At the PET-OMat-S (machine-learned potential) level, gallium(III) nitride (GaN) shows an incompressibility of 171 GPa. Experiment gives GaN (P63mc) a bulk modulus of 188 GPa (hexagonal).